First-principles data

We ran PET-MAD-S 1.6 (machine-learned potential) on A15 Ti3Pd and found that its ΔH_f is -0.36 eV per atom.

We ran DD-RSH-CAM on tetragonal PbTiO3 (+0.75% uniaxial strain along [110]) and found that its calculated minimum vertical band gap is 4.334 eV.

When Nb2W [I4/mmm] is calculated with HSE06 hybrid DFT, the ΔH_f is -0.02 eV per atom.

We ran r2SCAN meta-GGA on Li2RuIn [F-43m] and found that its V/N is 15.4 A^3/atom.

We ran PBEsol0 on NaGdSe2 [R-3m] (-2.4% biaxial strain in the (0001) plane) and found that its lowest Γ-point phonon frequency excluding acoustic modes (imaginary reported as negative) is 114.5 cm⁻¹.

We ran mBEEF on ZnHg5Te6 [I222] and found that its density of electronic states g(E) within roughly 0.4 eV on either side of the Fermi level is 0.074 states/eV per atom.

We ran DFT-LDA on ordered Cs0.75Rb0.25NaSe0.5Te0.5 [I4mm] and found that its electron effective mass m* is 0.24 m_0.

When ZrTaSi [P4/nmm] is calculated with r2SCAN meta-GGA, the a-axis length is 3.827 Å, the unit cell dimension c is 7.430 Å, the mass density is 9.164 g cm⁻³, the mean nearest-neighbour (NN) spacing is 2.744 Å and the average nearest-neighbor distance around Zr (CN = 5) is 2.812 Å.

We ran HSE06 hybrid DFT on BaRhCoP2 [I-4m2] and found that its K_0 is 101 GPa.

We ran HSE06 hybrid DFT on ordered TiSb0.5P0.5 [P63/mmc] (on the lattice of Zr2SbP) and found that its density of electronic states g(E) within roughly 0.2 eV on either side of the Fermi level is 0.346 states/eV per atom.

We ran r2SCAN meta-GGA on ordered Sc0.5In0.5N [Pmmn] (-2% uniaxial strain along [001]) and found that its calculated energy gap is 2.22 eV.

We ran PET-OMat-S (machine-learned potential) on ScTiPt2 [P4/mmm] (remark: doubtful: the cell is unstable against strain in DFT) and found that its K_0 is 142 GPa.